## Zr3SSe2Te3, free-standing 2D crystal
rev-vdW-DF2 results
remark: doubtful
D(E) averaged from about 0.2 eV below to about 0.2 eV above E_F: 0.237 states/eV per atom

## CrMoN2 [P-3m1], +2.4% biaxial strain in the (0001) plane, other dimensions held
PBE results
remark: doubtful
D(E) averaged from about 0.2 eV below to about 0.2 eV above E_F: 0.742 states/eV per atom
mean Fermi velocity ⟨v_F⟩: 3.989 10⁵ m/s
strain energy E_s: 23.32 meV atom⁻¹
average in-plane stress (σ_xx + σ_yy)/2 (tensile > 0): 16.23 GPa

## WZrSe2Te2 [P3m1], on the lattice of WMoSe2Te2
rev-vdW-DF2 results
D(E) averaged from about 0.2 eV below to about 0.2 eV above E_F: 0.561 states/eV per atom

## HfRhGe [P-62m], +3% biaxial strain in the (10-10) plane, other dimensions held
PBEsol results
D(E) averaged from about 0.2 eV below to about 0.2 eV above E_F: 0.644 states/eV per atom
strain energy E_s: 36.21 meV atom⁻¹
average in-plane stress (σ_xx + σ_yy)/2 (tensile > 0): 11.36 GPa

## CrVS4 [P-6m2], +1.5% biaxial strain in the (0001) plane, other dimensions held
PBE+D3(BJ) results
D(E) averaged from about 0.2 eV below to about 0.2 eV above E_F: 0.335 states/eV per atom
spin polarisation of the electronic states near the Fermi level: -31.03 %
maximum spin magnetic moment on a single atom: 0.643 μB
strain energy E_s: 4.594 meV atom⁻¹
average in-plane stress (σ_xx + σ_yy)/2 (tensile > 0): 3.407 GPa

## SiGa [I-4m2]
PBE results
D(E) averaged from about 0.2 eV below to about 0.2 eV above E_F: 0.437 states/eV per atom
mean Fermi velocity ⟨v_F⟩: 11.44 10⁵ m/s

## YPd3Ge [P4mm], +1% biaxial strain in the (001) plane
r2SCAN results
D(E) averaged from about 0.2 eV below to about 0.2 eV above E_F: 0.530 states/eV per atom
strain energy E_s: 1.292 meV atom⁻¹
average in-plane stress (σ_xx + σ_yy)/2 (tensile > 0): 1.100 GPa

## GaSnN2 [R-3m], at 7.5 GPa
r2SCAN results
D(E) averaged from about 0.2 eV below to about 0.2 eV above E_F: 0.212 states/eV per atom
mean Fermi velocity ⟨v_F⟩: 8.714 10⁵ m/s